Calculated properties

compound	space group	system	theory	remark	result	experiment
rhombohedral RhPt$_3$	R-3m	(11-20) slab, 12.4 Å film	GGA-PBEsol	-	work function 5.23 eV	-
tetragonal TaPt$_4$	I4/m	-	EAM (force field)	without LO-TO splitting	top optical phonon 144 cm-1	-
trigonal Sr$_3$Ga$_3$Si$_2$SbO$_{14}$	P321	cadmium incorporated on the gallium sublattice ($\mathrm{Cd_{Ga}}$), 16.7% Cd	GGA-PBEsol	-	net spin moment of the cell 1 μB; largest spin moment on one atom 0.193 μB	-
tetragonal Ta$_2$MnIn	P4/mmm	-	r²SCAN	-	volume 17.0 Å³/atom	-
monoclinic NbW$_3$S$_6$Te$_2$	Cm	-	r2SCAN+D3(BJ)	-	lattice constant a 26.69 Å; lattice constant b 3.247 Å; lattice constant c 5.697 Å	-
tetragonal TaNb$_2$Co$_9$	P4/mmm	neutral cobalt-on-tantalum antisite ($\mathrm{Co_{Ta}}$), 48-atom cell, from the pure elements	r²SCAN	doubtful	defect formation energy -0.47 eV	-
tetragonal W$_2$B	I4/mcm	-	PBEsol+SOC	-	density of states within about 0.4 eV of the Fermi level 0.531 states/eV per atom	-
monoclinic Ti$_4$InN	P2$_1$/m	lead incorporated on the indium sublattice ($\mathrm{Pb_{In}}$), 1 in 4	BEEF-vdW	doubtful: it includes the strain energy of another functional's geometry	substitution energy 0.64 eV	-
trigonal Mg$_2$In$_7$	P-31m	(0001) slab, 21.9 Å film	HSE	doubtful: the k-mesh, or the interpolation on it, may be too coarse	density of states within about 0.2 eV of the Fermi level 0.309 states/eV per atom	-
monoclinic Hg$_5$S$_2$Se$_3$	Cm	-	PET-MAD-S 1.6 (machine-learned potential)	-	elastic Debye temperature 143.8 K	-
tetragonal V$_2$MoAu	P4/mmm	(110) slab, 11.0 Å film	HSE	-	density of states within about 0.2 eV of the Fermi level 0.795 states/eV per atom	-
ScGaAl6N8	Pm	neutral Al vacancy (site 1 of 6), 32-atom cell	revPBE0	doubtful: the cell, or its vacuum, may be too small for this result	computed widest gap near the Fermi level 2.590 eV; computed gap between filled and empty levels 2.590 eV; net spin moment of the cell 1 μB; largest spin moment on one atom 0.542 μB	-
V2Ru3Fe3	R3m	Os substituting for Fe (next to 1 Fe, 7 Ru and 6 V), 1 in 12	GGA-PBEsol	-	density of states within about 0.4 eV of the Fermi level 0.926 states/eV per atom; spin polarisation near the Fermi level -4.91 %; net spin moment of the cell 29.02 μB; largest spin moment on one atom 2.786 μB	-
tetragonal Pd$_5$Ag	P4/mmm	neutral missing palladium atom ($\mathrm{v_{Pd}}$) (site 2 of 3), 54-atom cell, Pd-rich	MACE-MPA-0 (machine-learned potential)	-	defect formation energy 1.18 eV	-
orthorhombic Ca$_2$AsH	Cmcm	neutral missing arsenic atom ($\mathrm{v_{As}}$), 32-atom cell	DD-r2SCANH	doubtful	computed widest gap near the Fermi level 0.735 eV	-
rhombohedral Sc$_2$BiS	R-3m	chlorine incorporated on the sulfur sublattice ($\mathrm{Cl_{S}}$), 1 in 7	r2SCAN+rVV10	-	density of states within about 0.4 eV of the Fermi level 0.463 states/eV per atom	-
trigonal RuCo$_2$Ag	P3m1	(11-20) slab, 3.9 Å film	LDA	-	net moment 0.97 μB/atom	-
orthorhombic CuInS$_2$	Pnma	(100) slab, 12.8 Å film	r²SCAN	-	computed smallest direct gap 1.105 eV	bulk CuInS2 (I-42d): band gap = 1.53 eV (bulk)
cubic MnRhTe	F-43m	(110) slab, 4.3 Å film	r²SCAN	doubtful: it includes the strain energy of another functional's geometry	surface energy 0.95 J/m2	-
triclinic Y$_6$NiBr$_{10}$	P-1	(010) slab, 8.1 Å film	HISS	-	computed smallest direct gap 1.309 eV	-
hexagonal WMoSe$_3$Te	P-6m2	neutral tellurium-on-tungsten antisite ($\mathrm{Te_{W}}$), 48-atom cell	r²SCAN	doubtful: the moment doesn't fit the electron count, so bands are partly filled on this k-mesh	net spin moment of the cell 1.152 μB; largest spin moment on one atom 0.490 μB	-
monoclinic RhSeI	P2$_1$/m	ultrathin sheet, 1 layer	r2SCAN+D3(BJ)	-	cleavage energy 0.28 J/m2	-
SnGe2Si5	I-42m	-	optB88-vdW	-	volume 23.0 Å³/atom	-
tetragonal Nb$_5$W$_2$	I4/mmm	(100) slab, 4.8 Å film	HSE	-	work function 3.55 eV	-